Computed values

| Formula | Case | Theory | Remark | Quadrupole coupling C_Q of ⁷¹Ga [MHz] |
|---|---|---|---|---|
| amorphous InGaZnO4 of low density (4.75 g/cm³) | Ga atom (bonded to 4 O at 1.80 to 1.95 Å), defect-free, quenched sample 4 | HSE06 on r2SCAN geometries | such values missed their lab check; a learned potential made the glass | -24.2 |